First-principles data

TaS2, isolated sheet by hybrid DFT (HSE06) => N(E) within ~0.4 eV of E_F 0.388 states/eV per atom
tetragonal Np2SO in #123 by LDA+U => N(E) within ~0.4 eV of E_F 0.688 states/eV per atom, spin polarization ratio near the Fermi energy 52.58 %, largest on-site spin moment 3.639 Bohr magnetons, ΔH_mix relative to NpS (Fm-3m) and NpO (Fm-3m) -47.17 meV atom⁻¹
monoclinic La5Ga2 in #15, silicon-for-gallium substitution (Si_Ga), 1 in every 8 substituted by hybrid DFT (HSE06) (remark: doubtful: the cells may differ in a second way, such as a distortion that only some of them made, so their differences needn't come from the stated change) => N(E) within ~0.4 eV of E_F 0.865 states/eV per atom
tetragonal ZrIn3 in #139 by DFT (PBEsol) => N(E) within ~0.4 eV of E_F 0.386 states/eV per atom